| compound | symmetry | case | theory | lowest optical phonon frequency at Γ (imaginary shown as negative) [cm-1] |
|---|---|---|---|---|
| tetragonal MgHf₂Au₃ | P4/mmm | at 10 gigapascals | DFT-PBEsol | 63.83 |